Calculations on a hydrogen interstitial defect in ordered Mg0.5Hg0.5Te (R3m) with the study of a defect (r2SCAN+rVV10, against HSE06's band edges) yield a defect's formation energy in mid-gap, under the growth that favours it of 1.47 eV.
With r2SCAN, we obtain for CeRh6Ge4 (P-6m2) a volume of 16 Å³/atom.
Calculations on BeCdSn2P4 (I-4) with r2SCAN yield a shear modulus of 41 GPa and a Young's modulus of 104 GPa.
With r2SCAN, we obtain for ZrTi2N4 (Cmcm) a bulk modulus of 259 GPa.
Calculations on CuInAl4S8 (R3m) with r2SCAN yield a shear modulus of 44 GPa and a Young's modulus of 115 GPa.
With r2SCAN, we obtain for LaMn2Ge2 (I4/mmm) a volume of 20 Å³/atom.
With r2SCAN, we obtain for Hf3Ta2Ge3C (P63/mcm) a formation energy of -0.8 eV/atom.
With r2SCAN, we obtain for PrThCo4 (R3m) (remark: 4f levels left out) a calculated band gap of 0.0 eV.
Calculations on Sc15HfW16N48 (P1) with r2SCAN yield a bulk modulus of 195 GPa.
Calculations on Co2Ni6Cu3 (R-3m) with r2SCAN yield a formation energy of 0.0 eV/atom.
With HSE06, we obtain for Ca3NF3 (Pm-3m) a calculated band gap of 3.3 eV.
With r2SCAN, we obtain for HfCoAs (P4/nmm) a magnetic moment of 0.0 μB/atom.
With HSE06, we obtain for LaCdPO (P4/nmm) a formation energy of -1.9 eV/atom.
With the study of a defect (r2SCAN+rVV10, against HSE06's band edges), we obtain for Sn on Se's site in 2H-WSe2 (P63/mmc) a defect's formation energy in mid-gap, under the growth that favours it of 2.29 eV.
With MS2, we obtain for zeta′-Ag2Ga a volume of 16 Å³/atom.
With r2SCAN, we obtain for HfSnSe(100) surface (P4/nmm) (slab: large) an adsorption energy of H by r2SCAN of -0.48 eV.